First-principles data

1. O-deficient site (V_O) with added H close to the a-Al2O3/a-In3GaZn2O8 interface, 0.4 Å into the amorphous In3GaZn2O8 from interface 1: HSE (remark: one site in one model; a lower structure may be missing; the passivant doesn't stay bonded at the defect; its depth differs with its charge; not checked against measurements) ΔE of the passivation reaction with H2 molecules as reference, E_F = midgap of a-In3GaZn2O8 (ΔE < 0 exothermic) -1.59 eV
2. zirconium mononitride in Fm-3m, no. 225, randomly distributed substitutional H on N sites, 5.8 per 100 lattice sites, or 12% of the N sites: GGA-PBEsol N(E_F) 0.33 states/(eV atom)
3. CH3CCHC(CH2)O/CoAl(110) with mixed Al/Co termination: rev-vdW-DF2 closest C(ads)–Co(surf) contact 1.98 Å, closest C(ads)–Al(surf) contact 2.28 Å, closest O(ads)–Al(surf) contact 1.85 Å, closest O(ads)–Co(surf) contact 2.10 Å, longest C-C bond length in the adsorbate 1.52 Å, C–O bond distance in the adsorbate 1.42 Å
4. clean GaN(0001) with N adatoms, strained by +1.5% in its plane, reaction 2 N (adatoms) → N2(g) (desorption of a group V dimer) at two adatoms in neighbouring hollows (bare N and bare N), not counting the cost of moving one adatom there from the 2×2 pattern, 1.08 nm² cell: r2SCAN+rVV10 (remark: its electronic state is in doubt) ZPE correction to the barrier -0.07 eV